r2SCAN meta-GGA run on interfacial Mg_Ge or Mg_Si defect in the Ge/Si(001) heterostructure, incorporated dose: 1.69x10^14 at/cm2 finished: energy relative to the main interface site (in place of Si, in the interior of Si) = 0.97 eV, energy relative to the main interface site (in place of Si, in the sixth atomic layer of Si) = 0.96 eV, energy relative to the main interface site (in place of Si, in the third atomic layer of Si) = 0.89 eV, energy relative to the main interface site (in place of Si, in the second atomic layer of Si) = 0.88 eV, energy relative to the main interface site (in place of Si, in the first atomic layer of Si) = 0.49 eV, energy relative to the main interface site (in place of Ge, in the first atomic layer of Ge) = 0.42 eV
r2SCAN meta-GGA run on hydrogen interstitial at the ScSi(010)/Si(001) interface, incorporated dose: 1.69x10^14 at/cm2 (remark: an idealized interface; this method failed its lab check) finished: energy relative to the main interface site (as an interstitial, in the interior of Si) = 1.90 eV, energy relative to the main interface site (as an interstitial, in the interface) = 0.00 eV, energy relative to the main interface site (as an interstitial, in the interior of ScSi) = -0.08 eV
r2SCAN meta-GGA run on S impurity on a mixed (Ge,Si) site at the interface between C49-TiSi2(010) and Si0.5Ge0.5(001), incorporated dose: 1.62x10^14 at/cm2 (remark: a nearly equal site gives another shift; a lone dopant may differ; an idealized interface; this method failed its lab check) finished: energy relative to the main interface site (as an interstitial, in the interior of Si0.5Ge0.5) = 3.36 eV, energy relative to the main interface site (in place of Ge, in the interior of Si0.5Ge0.5) = 3.15 eV, energy relative to the main interface site (in place of Ge, in the sixth atomic layer of Si0.5Ge0.5) = 3.08 eV, energy relative to the main interface site (in place of Si, in the third atomic layer of Si0.5Ge0.5) = 2.05 eV, energy relative to the main interface site (in place of Si, in the first atomic layer of Si0.5Ge0.5) = 1.34 eV, energy relative to the main interface site (in place of Si, in the first atomic layer of C49-TiSi2) = 0.00 eV
r2SCAN meta-GGA run on interfacial nitrogen impurity on silicon lattice sites, TiSi(111) on Si(001), incorporated dose: 1.12x10^14 at/cm2 (remark: another sort of site lies lower; an idealized interface; this method failed its lab check) finished: energy relative to the main interface site (in place of Si, in the first atomic layer of TiSi) = 0.15 eV, energy relative to the main interface site (in place of Si, in the interior of TiSi) = 1.42 eV, energy relative to the main interface site (as an interstitial, in the interior of TiSi) = 1.11 eV
r2SCAN meta-GGA run on Sn substituting for Ge or Si at the SiO2/Si0.5Ge0.5(001) interface, incorporated dose: 1.62x10^14 at/cm2 (remark: energies inside the oxide are probably several eV too high; an idealized interface; this method failed its lab check) finished: energy relative to the main interface site (in place of Si, in the first atomic layer of Si0.5Ge0.5) = 1.56 eV, energy relative to the main interface site (in place of O, in the interior of SiO2) = 2.63 eV, energy relative to the main interface site (in place of Si, in the interior of SiO2) = 4.55 eV
HSE06 hybrid DFT run on Sn in place of Si at the interface of MoSi2(110) on Si(001), 1.12×10¹⁴ per cm² (remark: an idealized interface; the same calculation in r2SCAN failed its lab check) finished: energy relative to the main interface site (in place of Si, in the interior of Si) = 0.42 eV, energy relative to the main interface site (in place of Si, in the third atomic layer of Si) = 0.09 eV, energy relative to the main interface site (in place of Si, in the first atomic layer of Si) = 0.00 eV, energy relative to the main interface site (in place of Si, in the interior of MoSi2) = 1.84 eV
r2SCAN meta-GGA run on NiAl(001) film on GaAs(001) substrate, Te on the As site at the interface, incorporated dose: 1.56x10^14 at/cm2 (remark: a lone dopant may differ; an idealized interface; this method failed its lab check on Si and Ge) finished: energy relative to the main interface site (in place of As, in the interior of GaAs) = 1.16 eV, energy relative to the main interface site (in place of As, in the seventh atomic layer of GaAs) = 0.93 eV, energy relative to the main interface site (in place of As, in the third atomic layer of GaAs) = 0.41 eV, energy relative to the main interface site (in place of As, in the first atomic layer of GaAs) = 0.00 eV
HSE06 hybrid DFT run on As in place of Si at the interface of SiO2 on Si(001), model with a dimer, 1.69×10¹⁴ per cm² (remark: energies inside the oxide are probably several eV too high; an idealized interface; this method failed its lab check) finished: energy relative to the main interface site (in place of Si, in the interior of Si) = 0.09 eV, energy relative to the main interface site (in place of Si, in the second atomic layer of Si) = 0.00 eV, energy relative to the main interface site (in place of Si, in the interior of SiO2) = 6.35 eV
HSE06 hybrid DFT run on interfacial antimony impurity on silicon lattice sites, MoSi2(110) on Si(001), incorporated dose: 1.12x10^14 at/cm2 (remark: an idealized interface; the same calculation in r2SCAN failed its lab check) finished: energy relative to the main interface site (in place of Si, in the interior of Si) = 1.03 eV, energy relative to the main interface site (in place of Si, in the third atomic layer of Si) = 0.08 eV, energy relative to the main interface site (in place of Si, in the first atomic layer of Si) = 0.00 eV, energy relative to the main interface site (in place of Si, in the interior of MoSi2) = 2.18 eV
HSE06 hybrid DFT run on Zn_Ge at the GaAs/Ge(110) heterointerface, incorporated dose: 1.46x10^14 at/cm2 finished: energy relative to the main interface site (in place of Ge, in the interior of Ge) = 0.19 eV, energy relative to the main interface site (in place of Ge, in the second atomic layer of Ge) = 0.17 eV, energy relative to the main interface site (in place of Ge, in the first atomic layer of Ge) = 0.00 eV
r2SCAN meta-GGA run on N_Si substitutional defect at the C54 TiSi2(311)/Si(111) interface, incorporated dose: 1.3x10^14 at/cm2 (remark: another sort of site lies lower; the contact is strongly strained; an idealized interface; this method failed its lab check) finished: energy relative to the main interface site (as an interstitial, in the interface) = -0.14 eV, energy relative to the main interface site (in place of Si, in the first atomic layer of C54-TiSi2) = 0.00 eV, energy relative to the main interface site (in place of Si, in the interior of C54-TiSi2) = 2.21 eV, energy relative to the main interface site (as an interstitial, in the interior of C54-TiSi2) = 0.81 eV
r2SCAN meta-GGA run on interfacial carbon impurity on germanium lattice sites, TiGe2(010) on Ge(001), incorporated dose: 1.24x10^14 at/cm2 (remark: another sort of site lies lower; the contact is strongly strained; an idealized interface; this method failed its lab check) finished: energy relative to the main interface site (in place of Ge, in the interior of TiGe2) = 2.60 eV, energy relative to the main interface site (as an interstitial, in the interior of TiGe2) = 1.53 eV
HSE06 hybrid DFT run on As in place of Si at the interface of Er3Si5(0001) on Si(111), 1.3×10¹⁴ per cm² (remark: a lone dopant may differ; an idealized interface; the same calculation in r2SCAN failed its lab check) finished: energy relative to the main interface site (in place of Si, in the interior of Si) = 0.88 eV, energy relative to the main interface site (in place of Si, in the third atomic layer of Si) = 0.76 eV, energy relative to the main interface site (in place of Si, in the second atomic layer of Er3Si5) = 0.00 eV, energy relative to the main interface site (in place of Si, in the interior of Er3Si5) = -0.52 eV
r2SCAN meta-GGA run on interfacial aluminum impurity on silicon lattice sites, Sc3Si5(11-20) on Si(001), incorporated dose: 1.12x10^14 at/cm2 (remark: a nearly equal site gives another shift; an idealized interface; this method failed its lab check) finished: energy relative to the main interface site (in place of Si, in the interior of Si) = 1.08 eV, energy relative to the main interface site (in place of Si, in the seventh atomic layer of Si) = 0.88 eV, energy relative to the main interface site (in place of Si, in the third atomic layer of Si) = 0.40 eV, energy relative to the main interface site (in place of Si, in the second atomic layer of Si) = 0.10 eV, energy relative to the main interface site (in place of Si, in the first atomic layer of Si) = 0.00 eV, energy relative to the main interface site (in place of Si, in the third atomic layer of Sc3Si5) = 0.09 eV
r2SCAN meta-GGA run on Te_Si substitutional defect at the C54 TiSi2(010)/Si(001) interface, incorporated dose: 1.35x10^14 at/cm2 (remark: a nearly equal site gives another shift; the contact is strongly strained; an idealized interface; this method failed its lab check) finished: energy relative to the main interface site (in place of Si, in the interior of Si) = 2.01 eV, energy relative to the main interface site (in place of Si, in the seventh atomic layer of Si) = 1.90 eV, energy relative to the main interface site (in place of Si, in the third atomic layer of Si) = 0.06 eV, energy relative to the main interface site (in place of Si, in the second atomic layer of Si) = 0.24 eV, energy relative to the main interface site (in place of Si, in the first atomic layer of Si) = 0.12 eV, energy relative to the main interface site (in place of Si, in the second atomic layer of C54-TiSi2) = 0.00 eV
r2SCAN meta-GGA run on chlorine interstitial at the interface between In0.25Ga0.75N and the GaN(0001) substrate, incorporated dose: 2.85x10^14 at/cm2 finished: energy relative to the main interface site (as an interstitial, in the interior of GaN) = 1.20 eV, energy relative to the main interface site (as an interstitial, in the interface) = 0.00 eV, energy relative to the main interface site (as an interstitial, in the interior of In0.25Ga0.75N) = 0.28 eV
r2SCAN meta-GGA run on interfacial carbon impurity on silicon lattice sites, TiSi(111) on Si(001), incorporated dose: 1.12x10^14 at/cm2 (remark: another sort of site lies lower; an idealized interface; this method failed its lab check) finished: energy relative to the main interface site (in place of Si, in the interior of Si) = 1.08 eV, energy relative to the main interface site (in place of Si, in the seventh atomic layer of Si) = 0.98 eV, energy relative to the main interface site (in place of Si, in the third atomic layer of Si) = 0.28 eV, energy relative to the main interface site (in place of Si, in the second atomic layer of Si) = 0.07 eV, energy relative to the main interface site (in place of Si, in the first atomic layer of Si) = 0.99 eV, energy relative to the main interface site (in place of Si, in the first atomic layer of TiSi) = 0.00 eV
HSE06 hybrid DFT run on Cd substituting for Al or Ga at the Al0.25Ga0.75N/GaN(0001) interface, incorporated dose: 2.85x10^14 at/cm2 finished: energy relative to the main interface site (in place of Ga, in the interior of GaN) = 0.02 eV, energy relative to the main interface site (in place of Ga, in the first atomic layer of GaN) = 0.00 eV, energy relative to the main interface site (in place of Ga, in the second atomic layer of Al0.25Ga0.75N) = 0.00 eV, energy relative to the main interface site (in place of Ga, in the interior of Al0.25Ga0.75N) = 0.00 eV
r2SCAN meta-GGA run on Si(110)/CoSi2(110) heterointerface with Sn atoms occupying Si sites, incorporated dose: 1.59x10^14 at/cm2 (remark: the contact is strongly strained; an idealized interface; this method failed its lab check) finished: energy relative to the main interface site (in place of Si, in the interior of Si) = 0.16 eV, energy relative to the main interface site (in place of Si, in the fifth atomic layer of Si) = 0.15 eV, energy relative to the main interface site (in place of Si, in the third atomic layer of Si) = 0.12 eV, energy relative to the main interface site (in place of Si, in the second atomic layer of Si) = 0.09 eV, energy relative to the main interface site (in place of Si, in the first atomic layer of Si) = 0.00 eV, energy relative to the main interface site (in place of Si, in the interior of CoSi2) = 1.08 eV
r2SCAN meta-GGA run on interfacial antimony impurity on germanium lattice sites, NiGe(212) on Ge(001), incorporated dose: 1.55x10^14 at/cm2 (remark: the contact is strongly strained; an idealized interface; this method failed its lab check) finished: energy relative to the main interface site (in place of Ge, in the interior of Ge) = 1.13 eV, energy relative to the main interface site (in place of Ge, in the seventh atomic layer of Ge) = 0.93 eV, energy relative to the main interface site (in place of Ge, in the third atomic layer of Ge) = 0.41 eV, energy relative to the main interface site (in place of Ge, in the second atomic layer of Ge) = 0.19 eV, energy relative to the main interface site (in place of Ge, in the first atomic layer of Ge) = 0.00 eV, energy relative to the main interface site (in place of Ge, in the third atomic layer of NiGe) = 0.23 eV
HSE06 hybrid DFT run on Mn substituting for Al or Ga at the AlAs/GaAs(001) interface, incorporated dose: 1.56x10^14 at/cm2 finished: energy relative to the main interface site (in place of Ga, in the interior of GaAs) = -0.03 eV, energy relative to the main interface site (in place of Ga, in the fourth atomic layer of GaAs) = 0.00 eV, energy relative to the main interface site (in place of Ga, in the second atomic layer of GaAs) = 0.02 eV, energy relative to the main interface site (in place of Al, in the interior of AlAs) = 0.09 eV
r2SCAN meta-GGA run on Sb in place of Ge at the interface of Al(001) on Ge(001), 1.55×10¹⁴ per cm² (remark: an idealized interface; this method failed its lab check) finished: energy relative to the main interface site (in place of Ge, in the interior of Ge) = 0.90 eV, energy relative to the main interface site (in place of Ge, in the sixth atomic layer of Ge) = 0.64 eV, energy relative to the main interface site (in place of Ge, in the third atomic layer of Ge) = 0.31 eV, energy relative to the main interface site (in place of Ge, in the second atomic layer of Ge) = 0.13 eV, energy relative to the main interface site (in place of Ge, in the first atomic layer of Ge) = 0.00 eV, energy relative to the main interface site (in place of Al, in the interior of Al) = 1.20 eV
r2SCAN meta-GGA run on substitutional As on the N site at the In0.25Ga0.75N/GaN(0001) interface, incorporated dose: 2.85x10^14 at/cm2 finished: energy relative to the main interface site (in place of N, in the interior of GaN) = 0.46 eV, energy relative to the main interface site (in place of N, in the sixth atomic layer of GaN) = 0.46 eV, energy relative to the main interface site (in place of N, in the fourth atomic layer of GaN) = 0.44 eV, energy relative to the main interface site (in place of N, in the second atomic layer of GaN) = 0.35 eV, energy relative to the main interface site (in place of N, in the first atomic layer of In0.25Ga0.75N) = 0.00 eV, energy relative to the main interface site (in place of N, in the interior of In0.25Ga0.75N) = 0.15 eV
r2SCAN meta-GGA run on Sb in place of Si at the interface of GaP on Si(001), 1.69×10¹⁴ per cm² finished: energy relative to the main interface site (in place of Si, in the interior of Si) = -0.03 eV, energy relative to the main interface site (in place of Si, in the seventh atomic layer of Si) = -0.02 eV, energy relative to the main interface site (in place of Si, in the third atomic layer of Si) = 0.04 eV, energy relative to the main interface site (in place of Si, in the second atomic layer of Si) = 0.00 eV, energy relative to the main interface site (in place of Si, in the first atomic layer of Si) = 0.55 eV